DFT results

compound & symmetry & system & functional & result \\
\hline
Pb3YBiSe3 & Pm-3m & - & r²SCAN+rVV10 & bulk modulus 56 GPa \\
monoclinic FeLu$_4$SbO$_{10}$ & P2$_1$/c & - & r²SCAN+U & bulk modulus 147 GPa \\
HgV2O6 & Pbcn & - & r²SCAN+rVV10 & bulk modulus 135 GPa \\
NiPd2Cu & I4/mmm & double counting: fixed, bands: r2scan, kelvin: 600 & r²SCAN+DMFT at 600 K with a fixed double counting, paramagnetic & paramagnet's gap by DMFT 0.0 eV; paramagnet's largest lasting local moment along one axis by DMFT 0.63 μB; largest instantaneous local moment along one axis by DMFT 1.04 μB \\